We ran r2SCAN+rVV10 on ordered MoSe0.5S1.5 (space group P3m1, trigonal) (at 600 K) and found that its median mean free path of heat carriers is 69 nm, its median phonon group velocity (heat-carrying modes) is 3.4 km/s and its median relaxation time of heat-carrying phonons is 16 ps.